Within RPBE, off-center Ir on Sc's site in Al3Sc in Pm-3m (remark: not checked against measurements) is found to have an E_f − E_f,min for Ir sites, Al-rich limit bounded by zero native defect formation energy of 0.13 eV, an E_f − E_f,min for Ir sites, Sc-rich limit bounded by zero native defect formation energy of 3.10 eV and a relative formation energy of Ir (most stable site = 0) at chemical potentials midway between the two limits of 1.61 eV. Ir on Si's site in NiSi in Pnma was studied in PBEsol (remark: not checked against measurements), where its E_f − E_f,min for Ir sites, Ni-rich limit bounded by zero native defect formation energy equals 1.21 eV, its E_f − E_f,min for Ir sites, Si-rich limit bounded by zero native defect formation energy equals 5.34 eV and its relative formation energy of Ir (most stable site = 0) at chemical potentials midway between the two limits equals 3.28 eV. Within RPBE, Ir on Al's site in NiAl in Pm-3m (remark: not checked against measurements) is found to have an E_f − E_f,min for Ir sites, Ni-rich limit bounded by zero native defect formation energy of 0.61 eV, an E_f − E_f,min for Ir sites, Al-rich limit bounded by zero native defect formation energy of 2.42 eV and a relative formation energy of Ir (most stable site = 0) at chemical potentials midway between the two limits of 1.51 eV.